Calculated properties

Task: estimate the r²SCAN result for tetragonal Bi2Ga (I4/mmm, tetragonal).
Answer: average DOS within approximately ±0.2 eV of the Fermi level 0.411 states/eV per atom and average band velocity magnitude at EF 11.22 10⁵ m/s